Computed values

At the rev-vdW-DF2 level, the reaction cyclo[CH(O)CHCHCHCH]* + O* → cyclo[CCHCH(O)CHCH]* + OH* on Mo(321) (remark: this method missed its lab check) shows a barrier height from the separately adsorbed reactants of 1.48 eV.
According to optB88-vdW//rev-vdW-DF2, the reaction Ru(tmm)(CO)3* + O* → Ru(CO)3* + CH2C(CH2)CH2O* on Ru(10-15) (tmm: trimethylenemethane) (remark: the same calculation in rev-vdW-DF2 missed its lab check; the saddle is only one stage's, and another may be higher; a much lower path may exist; DFT didn't follow the whole path) has a barrier height from the separately adsorbed reactants of 2.90 eV.
According to optB88-vdW//rev-vdW-DF2, *Rh(CH3)(CO)2 + *H → *Rh(CO)2 + *CH4 on Rh(111) (remark: the same calculation in rev-vdW-DF2 missed its lab check) has a barrier height from the separately adsorbed reactants of 0.90 eV.
At the RPBE//rev-vdW-DF2 level, the reaction Ir(C2H5)F5* + H* → IrF5* + C2H6* on Ir(111) (remark: the saddle is only one stage's, and another may be higher; DFT didn't follow the whole path; further bonds break past the saddle) shows a barrier height from the separately adsorbed reactants of 1.31 eV.